1. La1 Os2 Si2 (space group #139), at the r2SCAN equilibrium geometry: DFT (r2SCAN) Sharvin conductance per unit area through the (001) plane 0.622 ×10¹⁵ S/m², Sharvin conductance per unit area through the (100) plane 0.376 ×10¹⁵ S/m², Sharvin conductance per unit area through the (110) plane 0.382 ×10¹⁵ S/m², Sharvin conductance per unit area through the (101) plane 0.425 ×10¹⁵ S/m², Sharvin conductance per unit area through the (111) plane 0.389 ×10¹⁵ S/m²
2. free-standing (110) film of 3 cation layers cut from zinc blende (F-43m) ZnO, indexing cell: 4.5 × 4.5 × 4.5 Å, adsorbates: none: r2SCAN+rVV10 (remark: not checked against measurements) cation-plane spacing d(1–2), numbered from the outermost plane, mean of top and bottom 1.420 Å